CoSi2 in Fm-3m, cleavage through a sheet of Al on Co sites in the (111) plane, fluorite-type structure, 2.05 Al per nm² or 1 per 4 primitive cells of the plane, neutral cell, cut between atomic planes 1.53 Å apart, with Si outermost on both sides
functional: r²SCAN
remark: not checked against measurements
change in rigid work of separation per Al atom relative to the pure crystal: -0.68 eV
maximum traction under rigid separation: 29.7 GPa
relative change in cohesive strength (peak traction) vs. the pure crystal: -3.5 %